CrFe2Ni9 (P4/mmm) / r2SCAN / average net Bader charge per Cr atom 0.82 e / average net Bader charge per Fe atom 0.52 e / average net Bader charge per Ni atom -0.21 e
Sc4Ru2In5 (P2/m) / r2SCAN / interband part of Im ε(ω) at a photon energy of 3 eV 13 / interband part of Im ε(ω) at a photon energy of 5 eV 7.7
Y4MgRh3O12 (P-1) / r2SCAN / Js 0.051 T / spin polarization at the Fermi level -94 %
Rh5IrPd2 (I4/mmm) / r2SCAN / interband part of Im ε(ω) at a photon energy of 3 eV 15 / interband part of Im ε(ω) at a photon energy of 5 eV 4.1